PBEsol+D3 predicts that Mg₃ZnGe₂O₈ (#166) (remark: doubtful: it includes the strain energy of another functional's geometry) has a formation energy of -2.26 eV per atom.

BEEF-vdW gives In₅Sn (#65) a V/N of 28.8 Å³ per atom.

PBEsol gives aluminum orthoarsenate (#82) a calculated E_gap of 4.53 eV.

PBEsol predicts that LaY₅Sc₂O₁₂ (#1) has a formation energy of -3.62 eV per atom.

HSE06 gives delafossite PdCoO₂ (+1.6% (101̄0) biaxial strain, out-of-plane dimension fixed) a DOS within ~0.2 eV of EF of 0.082 states/eV per atom, an elastic strain energy of 9.909 meV per atom and a mean in-plane stress (negative in compression) of 9.396 GPa.

r2SCAN predicts that Mg₃HgO₄ (#65) (remark: doubtful) has a directionally averaged hole effective mass (harmonic mean) of 1.120 m_e.

PET-OMAD-S (machine-learned potential) gives InAlPAs (Pmm2) a frequency of the lowest Γ-point optical mode (negative values denote imaginary frequencies) of 45.36 cm⁻¹.

RS-DDH predicts that yavapaiite-type SrGeP₂O₈ (#12) (uniaxially strained by -0.5% along [010]) has a calculated direct gap Eg,dir of 8.464 eV.